DFT results

1. Sr7EuMg8O16 (Pm): r²SCAN bulk modulus K 112 GPa
2. Ni9Pt (P4/nmm): r²SCAN (remark: the magnetic order is undecided) magnetization M 0.71 μB per atom
3. HfO2 (R-3): SCAN magnetization M 0.00 μB per atom
4. Mg₃₂CrV₇O₄₀ (P4/m, tetragonal): r2SCAN+U formation energy from the elements -2.84 eV atom⁻¹